## CsAgBr2 in P21/m, Te substituting for Br (4-fold site), 1 in 16
PBEsol results
lattice constant a: 4.637 Å
lattice constant b: 5.733 Å
lattice constant c: 10.15 Å
mean distance from the doped site to its 4 nearest neighbours: 2.746 Å
change in volume per atom: 0.950 %

## (0001)-oriented A-type La2O3 surface, 12.1 Å thick film
PBEsol results
ionization potential: 5.55 eV

## PdTeSe in P3m1, S substituting for Se, 1 in 9
LDA results
density of states within about 0.4 eV of the Fermi level: 0.405 states/eV per atom

## Pb2Sn2SeS3 in Fmm2
rev-vdW-DF2 results
remark: doubtful: it includes the strain energy of another functional's geometry
formation energy: -0.58 eV per atom